{"compound": "Zn₆SSe₅", "space_group": "No. 156", "method": "Stillinger-Weber (force field)", "volume [Å^3/atom]": 22.3}
{"compound": "ordered Ti₀.₅Hf₀.₅Ge", "space_group": "No. 65", "system": "at 5 GPa", "method": "r2SCAN", "DOS near E_F (about ±0.2 eV) [states/eV per atom]": 0.382}
{"compound": "PbSiP₂", "space_group": "No. 156", "method": "PBE+D3(BJ)", "crystallographic density D_x [g cm⁻³]": 4.861, "average nearest-neighbor distance [Å]": 2.350, "lattice constant a [Å]": 3.724, "unit-cell edge length c [Å]": 8.453, "mean first-shell distance at the P site [Å]": 2.311}
{"compound": "VTaNbC₃", "space_group": "No. 156", "method": "PBE", "E_form [eV per atom]": -0.56}
{"compound": "PbSrTi₂O₆", "space_group": "No. 123", "measured": "Pb0.5Sr0.5TiO3 (alloy): optical gap = 3.55 eV (film)", "method": "r2SCAN", "calculated band gap [eV]": 1.90}
{"compound": "Sc₂AlBN₄", "space_group": "No. 6", "method": "PBEsol", "remark": "doubtful: the gap is so narrow that the bands may be inverted", "hole eff. mass (directional harmonic avg.) [mₑ]": 1.970}
{"compound": "HfVO₄", "space_group": "No. 14", "method": "r2SCAN", "remark": "doubtful: it includes the strain energy of another functional's geometry", "E_form [eV per atom]": -3.20}
{"compound": "Cs₂MoZnF₆", "space_group": "No. 225", "method": "MACE-MPA-0 (machine-learned potential)", "volume [Å^3/atom]": 24.6}